Simulation summary

When monolayer SnS in the SnS-type structure (at +2% strain along the zigzag axis with the other axis held, relaxed from a polar start) is calculated with r²SCAN+rVV10 (remark: not checked against measurements), the 2D normal stress along the armchair axis (tension positive, compression negative) is 0.32 N/m and the zigzag component of the 2D stress (tension taken as positive) is 0.78 N/m.
When single-layer GeSe with the SnS-type structure (at +4% biaxial strain, relaxed from a polar start) is calculated with r²SCAN+rVV10 (remark: not checked against measurements), the 2D normal stress along the armchair axis (tension positive, compression negative) is 1.14 N/m and the zigzag component of the 2D stress (tension taken as positive) is 2.16 N/m.
We ran GGA-PBEsol on single-layer SnTe with the SnS-type structure (at +2% strain along the armchair axis with the other axis held, relaxed from a polar start) (remark: not checked against measurements) and found that its 2D normal stress along the armchair axis (tension positive, compression negative) is 0.77 N/m and its zigzag component of the 2D stress (tension taken as positive) is 0.45 N/m.
When single-layer GeS with the SnS-type structure (at +1% biaxial strain, relaxed from a polar start) is calculated with r²SCAN+rVV10 (remark: not checked against measurements), the 2D normal stress along the armchair axis (tension positive, compression negative) is 0.35 N/m and the zigzag component of the 2D stress (tension taken as positive) is 0.69 N/m.